Crystal & Symmetry & System & Method & Remark & Result \\
\hline
BaSrRu2O6 & Imm2 & +6.75% shear strain between [001] and [100] & PET-OMat-S (machine-learned potential) & - & E(ε) − E(0) 10.09 meV atom⁻¹; shear stress τ 4.191 GPa \\
ordered Mg0.5Zn0.5O & Pmc21 & ε = +3% along [100], all other strain components zero & r²SCAN & - & E(ε) − E(0) 6.717 meV atom⁻¹; uniaxial tensile stress (negative in compression) 5.983 GPa \\
wurtzite GaN & P63mc & +2.4% biaxial strain in the (11-20) plane & PET-MAD-S 1.6+D3(BJ) (machine-learned potential) & - & E(ε) − E(0) 15.80 meV atom⁻¹; average in-plane stress (σxx + σyy)/2 (tensile > 0) 9.140 GPa \\
ordered W0.5Mo0.5O3 & P4mm & biaxially strained by +1% in the (001) plane & r²SCAN & - & E(ε) − E(0) 3.532 meV atom⁻¹; average in-plane stress (σxx + σyy)/2 (tensile > 0) 4.297 GPa \\
TiTaNbCo9 & P4mm & biaxially strained by +3% in the (110) plane & MACE-MPA-0 (machine-learned potential) & - & E(ε) − E(0) 26.61 meV atom⁻¹; average in-plane stress (σxx + σyy)/2 (tensile > 0) 11.37 GPa \\
brookite TiO2 & Pbca & -4.5% biaxial strain in the (001) plane, other dimensions held & rigid-ion Morse (force field) & - & E(ε) − E(0) 74.48 meV atom⁻¹; average in-plane stress (σxx + σyy)/2 (tensile > 0) -27.02 GPa \\
Ru3RhCo2Al6 & Cm & -3.6% (001) biaxial strain, out-of-plane dimension fixed & PET-OMat-S (machine-learned potential) & - & E(ε) − E(0) 53.70 meV atom⁻¹; average in-plane stress (σxx + σyy)/2 (tensile > 0) -20.34 GPa \\
TlO4Cl & F-43m & biaxially strained by +0.75% in the (110) plane & SevenNet-l3i5 (machine-learned potential) & - & E(ε) − E(0) 0.134 meV atom⁻¹; average in-plane stress (σxx + σyy)/2 (tensile > 0) 0.143 GPa \\
antiperovskite tetracobalt nitride & - & ε = +2.4% along [111], all other strain components zero & GGA-PBEsol & doubtful & E(ε) − E(0) 6.229 meV atom⁻¹ \\
GaBP2 & P-4m2 & biaxially strained by -3% in the (001) plane & GGA-PBE & - & E(ε) − E(0) 21.18 meV atom⁻¹; average in-plane stress (σxx + σyy)/2 (tensile > 0) -7.174 GPa \\
Zr4WC5 & R-3m & uniaxial [0001] strain of +1.5% & MACE-MPA-0 (machine-learned potential) & - & E(ε) − E(0) 3.914 meV atom⁻¹; uniaxial tensile stress (negative in compression) 6.567 GPa \\
magnesium arsenide & Pn-3m & biaxially strained by +1.6% in the (001) plane & SCAN & - & E(ε) − E(0) 3.959 meV atom⁻¹; average in-plane stress (σxx + σyy)/2 (tensile > 0) 1.731 GPa \\
lanthanum lutetium oxide & P3m1 & uniaxial [0001] strain of +1.6% & PBE+D3(BJ) & - & E(ε) − E(0) 1.322 meV atom⁻¹; uniaxial tensile stress (negative in compression) 1.780 GPa \\
ordered Si0.5Ge0.5O2 & I41md & ε = +2% along [001], all other strain components zero & rigid-ion Morse (force field) & - & E(ε) − E(0) 6.271 meV atom⁻¹; uniaxial tensile stress (negative in compression) 10.91 GPa \\
ordered GaTe0.5Se0.5 & P-6m2 & biaxially strained by -2% in the (0001) plane & PET-OMat-S+D3(BJ) (machine-learned potential) & - & E(ε) − E(0) 6.744 meV atom⁻¹; average in-plane stress (σxx + σyy)/2 (tensile > 0) -2.066 GPa \\
Si2CGe & Cm & -1% biaxial strain in the (001) plane & rVV10 & doubtful & E(ε) − E(0) 0.547 meV atom⁻¹ \\